First-principles data

## CoNbSi2 (Pmmm), on the lattice of CoVSi2
optB86b-vdW results
net magnetic moment: 0.00 μB/atom

## cadmium diiodide, two-dimensional crystal
PBEsol+D3 results
mean in-plane Young's modulus of the sheet: 30.29 N/m